Computed values

| formula | space group | functional | result |
|---|---|---|---|
| Y7MnBr12 | R-3 | r²SCAN+rVV10 | EFG Vzz (Mn) -0.026 ×10²¹ V/m²; quadrupole asymmetry parameter for manganese 0.00; magnitude of the Mn quadrupole coupling constant 0.209 MHz; Mn NQR frequency ν_NQR (highest line) 0.063 MHz |
| CeI6Rb2 | P21/c, monoclinic | r²SCAN+rVV10 | EFG Vzz (Rb) 0.97 ×10²¹ V/m²; quadrupole asymmetry parameter for rubidium 0.80; magnitude of the Rb quadrupole coupling constant 3.13 MHz; Rb NQR frequency ν_NQR (highest line) 1.73 MHz; EFG Vzz (Ce) 1.68 ×10²¹ V/m²; quadrupole asymmetry parameter for cerium 0.96 |
| CrF4O2 | P-1, triclinic | r²SCAN+rVV10 | EFG Vzz (Cr) 11.9 ×10²¹ V/m²; quadrupole asymmetry parameter for chromium 0.54; magnitude of the Cr quadrupole coupling constant 43.2 MHz; Cr NQR frequency ν_NQR (highest line) 22.6 MHz; EFG Vzz (O) 12.9 ×10²¹ V/m²; quadrupole asymmetry parameter for oxygen 0.30 |
| AsRhSc | P-62m, hexagonal | r²SCAN | EFG Vzz (Sc) -0.86 ×10²¹ V/m²; quadrupole asymmetry parameter for scandium 0.60; magnitude of the Sc quadrupole coupling constant 4.59 MHz; Sc NQR frequency ν_NQR (highest line) 0.947 MHz; EFG Vzz (Rh) 2.54 ×10²¹ V/m²; quadrupole asymmetry parameter for rhodium 0.79 |